{"compound": "CsSnIBr2", "space_group": "P4/mbm", "system": "element: Cs", "method": "PBEsol, harmonic", "lowest ω_opt(Γ) (PBEsol, negative if imaginary) [cm-1]": 15, "PBEsol wavenumber of the highest mode at q = 0 with no LO-TO correction [cm-1]": 145, "minimum phonon wavenumber over wave vectors that double the unit cell (DFT-PBEsol, negative when imaginary) [cm-1]": 13, "PBEsol minimum phonon frequency ω_min (negative if imaginary, otherwise set to 0) [cm-1]": 0, "maximum phonon frequency (PBEsol) [cm-1]": 158, "average phonon wavenumber in GGA-PBEsol [cm-1]": 62}
{"compound": "vacancy-ordered double perovskite Cs2TeBr6", "system": "element: Cs", "method": "PBEsol, harmonic", "lowest ω_opt(Γ) (PBEsol, negative if imaginary) [cm-1]": 27, "PBEsol wavenumber of the highest mode at q = 0 with no LO-TO correction [cm-1]": 192, "minimum phonon wavenumber over wave vectors that double the unit cell (DFT-PBEsol, negative when imaginary) [cm-1]": 21, "PBEsol minimum phonon frequency ω_min (negative if imaginary, otherwise set to 0) [cm-1]": 0, "maximum phonon frequency (PBEsol) [cm-1]": 219, "average phonon wavenumber in GGA-PBEsol [cm-1]": 79}
{"compound": "LiTlI2", "space_group": "I4/mcm", "system": "element: Tl", "method": "PBEsol, harmonic", "lowest ω_opt(Γ) (PBEsol, negative if imaginary) [cm-1]": 24, "PBEsol wavenumber of the highest mode at q = 0 with no LO-TO correction [cm-1]": 295, "minimum phonon wavenumber over wave vectors that double the unit cell (DFT-PBEsol, negative when imaginary) [cm-1]": 20, "PBEsol minimum phonon frequency ω_min (negative if imaginary, otherwise set to 0) [cm-1]": 0, "maximum phonon frequency (PBEsol) [cm-1]": 313, "average phonon wavenumber in GGA-PBEsol [cm-1]": 102}
{"compound": "RbBaAs", "space_group": "F-43m", "system": "element: Ba", "method": "PBEsol, harmonic", "lowest ω_opt(Γ) (PBEsol, negative if imaginary) [cm-1]": 83, "PBEsol wavenumber of the highest mode at q = 0 with no LO-TO correction [cm-1]": 115, "minimum phonon wavenumber over wave vectors that double the unit cell (DFT-PBEsol, negative when imaginary) [cm-1]": 46, "PBEsol minimum phonon frequency ω_min (negative if imaginary, otherwise set to 0) [cm-1]": 0, "maximum phonon frequency (PBEsol) [cm-1]": 144, "average phonon wavenumber in GGA-PBEsol [cm-1]": 83}